{"formula": "thermal ALD of TiSi2 on Si/Ti-terminated C54-TiSi2(131) (axes a < b < c) from Ti(CH3)Cl3, then SiCl4, then H2", "case": "doses: 10 Pa for 2 s then 100 Pa for 10 s then 100 Pa for 10 s, with 5 s purges", "xc": "a mean-field microkinetic model on r²SCAN+rVV10//rev-vdW-DF2 (worse than guessing on published processes)", "remark": "this model missed its lab check; growth from the precursor alone may be false; the model has no sink for the precursor's carbon, so any that stays limits growth; saturation is unsure, as dense layers rebuild the surface; self-limited growth, off the film's composition; the amount may depend on the film's assumed reach; the cycles swing, perhaps falsely, and their mean is taken", "net Si growth per cycle at 400 °C [atoms/nm²]": 0.77, "net Ti growth per cycle at 400 °C [atoms/nm²]": 0.77}
{"formula": "thermal ALD of Ti5Si3 on Si/Ti-terminated Ti5Si3(0001) from Ti(N(CH3)2)2Cl2, then SiHCl3, then H2", "case": "doses: 10 Pa for 2 s then 100 Pa for 10 s then 100 Pa for 10 s, with 5 s purges", "xc": "a mean-field microkinetic model on rev-vdW-DF2 (worse than guessing on published processes)", "remark": "this model missed its lab check; growth from the precursor alone may be false; the model has no sink for the precursor's carbon, so any that stays limits growth; some by-products' volatility is assumed; etching; that may be false, as this functional puts deposition too far uphill; the amount may depend on the film's assumed reach", "net Si growth per cycle at 300 °C [atoms/nm²]": -5.6, "net Ti growth per cycle at 300 °C [atoms/nm²]": -9.4}